RuAl (CsCl prototype), Σ3 (112)[1-10] symmetric tilt grain boundary, Mn on Al site (Al-site substitution at the loosest site, GB area per solute 0.87 nm²) was studied in r2SCAN (remark: not checked against measurements; the host has moments that may be an artifact), where its segregation energy relative to a substitutional site in bulk RuAl (negative = favorable segregation) equals -0.11 eV.